DFT results

Crystal  System  Method  Remark  XPS binding-energy shift of O 1s from the same atom's defect-free value [eV]
amorphous Al2O3 with an amorphous HfO2 overlayer  O atom (bonded to 3 Hf at 2.04 to 2.26 Å; 4.1 Å from the defect's centre; 4.2 Å into the amorphous HfO2 from the interface) at an O vacancy (charge +2; 0.5 Å into the amorphous HfO2 from the interface) in a stack  r²SCAN ΔSCF on HSE06 geometries  atoms' shifts narrowly missed their lab check; one small model of the interface; includes a wider rearrangement of the stack; atoms move off their sites  1.14